First-principles data

r²SCAN gives tetragonal GaRu4Y5 in P4/mmm, No. 123 a volume per atom of 20.2 Å3/atom.
r²SCAN gives tetragonal Pd2SrAs2 in I4/mmm, No. 139 a volume per atom of 20.9 Å3/atom.
r²SCAN predicts that tetragonal Ru2LaSiAs in I4mm, No. 107 has a volume per atom of 18.2 Å3/atom.
r²SCAN predicts that tetragonal ordered PtSe0.25S0.75 in P-4m2, No. 115 has a volume per atom of 19.4 Å3/atom.
r²SCAN+rVV10 predicts that rhombohedral BiTl2KCl6 in R3, No. 146 has a volume per atom of 32.2 Å3/atom.
r²SCAN predicts that tetragonal Zn12CuHf3 in P4/mmm, No. 123 has a volume per atom of 15.2 Å3/atom.
r²SCAN+rVV10 gives cubic K2RbAs in Fm-3m, No. 225 a volume per atom of 32.8 Å3/atom.
r²SCAN+U predicts that triclinic CuPbF5 in P-1, No. 2 has a volume per atom of 14.6 Å3/atom.
r²SCAN+rVV10 gives rhombohedral SnCuNa2Br6 in R3, No. 146 a volume per atom of 27.6 Å3/atom.
r²SCAN predicts that trigonal TaAl2Sr3O9 in P-3m1, No. 164 has a volume per atom of 11.6 Å3/atom.
r²SCAN predicts that orthorhombic CoFeB in Fmmm, No. 69 has a volume per atom of 8.8 Å3/atom.
r²SCAN gives tetragonal IrMgBa in P4/nmm, No. 129 a volume per atom of 25.3 Å3/atom.
r²SCAN+rVV10 predicts that rhombohedral InBiK2Br6 in R3, No. 146 has a volume per atom of 37.7 Å3/atom.
r²SCAN gives tetragonal AgCaSrBa2 in P4/mmm, No. 123 a volume per atom of 51.7 Å3/atom.
r²SCAN+rVV10 predicts that tetragonal AlBa3S5 in I4/mcm, No. 140 has a volume per atom of 26.8 Å3/atom.
r²SCAN+rVV10 gives C19H15ClN2O in P-1 a volume per atom of 9.8 Å3/atom.